DFT-r2SCAN predicts that BaCo2Ga2 (Fddd) has an unsigned quadrupole coupling constant (QCC) of Co of 33.7 MHz, a highest zero-field quadrupole resonance frequency of the Co nuclei of 6.73 MHz, a zz component of the Ga electric-field-gradient tensor in its principal axis system of 10.9 ×10²¹ V/m², a ηQ(Ga) of 0.53, an unsigned quadrupole coupling constant (QCC) of Ga of 45.1 MHz and a highest zero-field quadrupole resonance frequency of the Ga nuclei of 23.6 MHz. DFT-r2SCAN predicts that Pd6PtCu5 (Cmmm) has an electronic DOS at the Fermi energy of 0.73 per eV per atom.